{"formula": "near-interface O vacancy in SiO2/Si3N4", "case": "a-SiO2 side, 4.1 Å from interface 2, site with 2 Si nearest neighbors", "xc": "HISS", "remark": "one site in one model; not converged with the cell's size; the same calculation in HSE06 missed its lab check", "(+2/+1) charge transition level above the VBM of amorphous Si3N4 [eV]": 1.85, "(+1/-1) charge transition level above the VBM of amorphous Si3N4 [eV]": 2.45}
{"formula": "Al(Me-amd)(CH3)2 adsorbed on Ni(111)", "case": "Me-amd: N,N'-dimethylacetamidinate", "xc": "detailed balance with unit sticking on optB88-vdW//rev-vdW-DF2", "remark": "the same calculation in rev-vdW-DF2 missed its lab check on binding energies", "log10(k_des/s⁻¹) at 200 °C": 1.3, "log10(k_des/s⁻¹) at 300 °C": 4.7, "log10(k_des/s⁻¹) at 400 °C": 7.1}
{"formula": "cubic BAs", "sg": "F-43m", "case": "interstitial Ta, charge +1, no free-carrier scattering, 1e20 defects/cm³", "xc": "HSE06 (partly with r2SCAN force constants) + T-matrix and Boltzmann transport", "remark": "the same calculation in r2SCAN missed its lab check on dopants that give free carriers; from a small supercell, whose images affect the defect strongly", "average inverse phonon lifetime due to defects at 1.5 THz [ns⁻¹]": 10, "average inverse phonon lifetime due to defects at 2 THz [ns⁻¹]": 70, "average inverse phonon lifetime due to defects at 3 THz [ns⁻¹]": 270, "average inverse phonon lifetime due to defects at 4 THz [ns⁻¹]": 190, "average inverse phonon lifetime due to defects at 6 THz [ns⁻¹]": 140, "average inverse phonon lifetime due to defects at 8 THz [ns⁻¹]": 130}
{"formula": "low-density a-InGaZnO4 (ρ = 5.24 g/cm³)", "case": "O atom (neighbours Zn at 1.97 Å (which has 4 O), In at 2.07 Å (6 O), In at 2.14 Å (5 O)), no defects, quench #3, broadening = 1 eV, energy calibrated to expt. ZnO peak", "xc": "r2SCAN with a full core hole", "remark": "such values missed their lab check; a learned potential made the glass", "O K-edge onset energy (σ = 0.25 Mb) [eV]": 531.00, "absorption-weighted mean photon energy ⟨E⟩ at the O K edge from 528 to 548 eV [eV]": 538.48, "O K-edge XAS peak position (1st of 5 peaks) [eV]": 532.4, "energy position of oxygen K-edge XANES peak 2 of 5 [eV]": 537.6, "energy of the 3rd of 5 absorption maxima at the oxygen K edge [eV]": 542.3, "E_peak (O K-edge XAS, peak 4 of 5) [eV]": 544.9}
{"formula": "the reaction MoO(OH)* → MoO2* + H* on Mo/N-terminated β-Mo2N(001)", "xc": "r2SCAN+rVV10//rev-vdW-DF2", "remark": "the same calculation in rev-vdW-DF2 missed its lab check", "transition-state energy relative to the adsorbed reactant [eV]": 1.01}
{"formula": "gas-phase reaction MoOF4 + NH3 → MoOF3(NH2) + HF", "xc": "CCSD(T)//PBE0-D3(BJ)", "remark": "not checked against measurements; the barrier from the reactants' complex may be much higher", "apparent enthalpy barrier of the single step at 298 K, relative to infinitely separated reactants [kJ/mol]": 69.4}
{"formula": "bare Cu(111) slab", "case": "reaction [Cl]* + Ru(EtCp)2 → EtCp* + [Cl]Ru(EtCp) (Ru(EtCp)2 = bis(ethylcyclopentadienyl)ruthenium) at a full inhibitor layer of trichloro(propyl)silane (bound by Si(nPr)Cl3 → SiC3H7Cl2* + Cl*; 2.0 per nm²), 1.48 nm² slab cell, gas phase at 10 Pa", "xc": "transition-state theory on r2SCAN+rVV10", "remark": "not checked against measurements; a lower path may exist; no saddle was found; the products lie above the transition state; with estimated vibrations", "log10 of net reaction events per site per second at 150 °C, disregarding competing reactions": -30.5, "log10 of net reaction events per site per second at 250 °C, disregarding competing reactions": -24.1, "log10 of net reaction events per site per second at 350 °C, disregarding competing reactions": -19.9}
{"formula": "fully CH3-functionalized Si(111), one CH3 per top-layer atom", "case": "O atom (bonded to 2 Si of the surface) of reacted H2O2 (split into H2O (with no bond to the surface) and O (on Si)), coverage 0.87 × 10¹⁴ cm⁻²", "xc": "PBEsol ΔSCF on r2SCAN+rVV10 geometries", "remark": "other products may be lower", "oxygen 1s ionisation energy referred to the adsorbate-free surface's vacuum level after calibration against a single measured line [eV]": 534.90}
{"formula": "reaction AlH3(N(CH3)3)* → AlH2(N(CH3)3)* + H* on Al-terminated RuAl(100) precovered with 2.5 acac per nm²", "case": "1.61 nm² cell, acac: acetylacetonate", "xc": "rev-vdW-DF2", "remark": "this method missed its lab check on clean surfaces' barriers; the clean surface's cell may differ in width", "ETS(covered) − ETS(clean), both relative to the gas phase [eV]": 0.51}
{"formula": "reaction [Ni(C6H4O2)(H2O)4](aq) ⇌ [Ni(C6H4O2)(OH)(H2O)3]⁻(aq) + H⁺(aq)", "case": "ligand, in any protonation state: catecholate", "xc": "r2SCAN-D4/SMD//B3LYP-D4 with no outer waters and a literature proton hydration energy", "remark": "the same calculation in ωB97M-V/SMD missed its lab check; the method's mean absolute error on like measurements is 4.0 log units; a structure keeps a stray imaginary mode", "negative base-10 logarithm of the acid dissociation constant at 25 °C": 14.7}
{"formula": "aqueous-phase Si–C scission by F⁻ in the SiF3-CH2SiH3 cluster model of SiC or SiCO", "case": "3 additional explicit H₂O, etchant at 1 mol L⁻¹, associative reaction path", "xc": "ωB97M-V/SMD//B3LYP-D4", "remark": "this method missed its lab check; the change with temperature is unreliable", "maximum Gibbs energy rise from the reactants or any minimum to a later transition state at 80 °C [kJ/mol]": 124.4, "lg(k/s⁻¹) per bond from Eyring theory at 80 °C and c(etchant) = 1 mol/L": -5.5}
{"formula": "monoclinic HfO2", "sg": "P21/c", "case": "Si incorporated on the Hf sublattice, most favourable atomic arrangement for each defect charge", "xc": "HSE06 hybrid DFT", "remark": "the supercell may bias an open shell's anisotropy; not checked against measurements", "(0/-1) charge transition level above the VBM at -1.5% hydrostatic volume change [eV]": 4.806, "(0/-1) charge transition level above the VBM at +1.5% hydrostatic volume change [eV]": 4.646, "Fermi level above EV at which the stable charge state changes between 0 and -1, with +2% biaxial strain in the (001) plane [eV]": 4.532, "(0/-1) charge transition level above the VBM at -1% strain under uniaxial stress along [100] [eV]": 4.758, "(0/-1) charge transition level above the VBM at +1% strain under uniaxial stress along [100] [eV]": 4.679}